Computed values

lithium trisilicate in Cmc2_1 | r2SCAN+rVV10 | minimum optical phonon frequency at q = 0 81 cm^-1 | highest Γ-point phonon frequency including LO–TO splitting 1282 cm^-1
BrFHg in Pmmn | r2SCAN+D4 | minimum optical phonon frequency at q = 0 -29 cm^-1 | highest Γ-point phonon frequency including LO–TO splitting 325 cm^-1